Simulation summary

crystal & space group & case & lab value & theory & remark & result \\
\hline
Ge2In2STe4 & P-3m1, #164 & lattice fixed to that of Sn2In2STe4 & - & LDA & - & lowest optical-branch frequency at the BZ center (negative for an imaginary mode) -126.9 cm^-1 \\
V3C2N & C2/m, #12 & - & - & HSE03 & - & volume 8.6 Å3/atom \\
intermetallic MgScPtAg & F-43m, #216 & - & - & PET-OMAD-S (machine-learned potential) & - & enthalpy of formation -0.70 eV atom⁻¹ \\
lithium silver bismuth bromide Li2AgBiBr6 & R3, #146 & +3% (0001) biaxial strain & - & r2SCAN+D3(BJ) & - & ε(0) 15.2 \\
ordered Sn0.5Si2.5As4 & Pm, #6 & - & - & GGA-PBEsol & - & volume 23.3 Å3/atom \\
rock-salt CdS & Fm-3m & - & CdS (wurtzite, P63mc): band gap 2.42 eV (at Γ) & GGA-PBEsol & doubtful: the gap is so narrow that the bands may be crossed or inverted & computed smallest direct gap 1.783 eV \\
HfMoCN & P31m, #157 & - & - & AM05 & - & near-Fermi-level density of states (DOS, window half-width ≈ 0.4 eV) 0.431 states/eV per atom \\
AlSeCl & P-1, #2 & - & - & rVV10 & - & volume 26.3 Å3/atom \\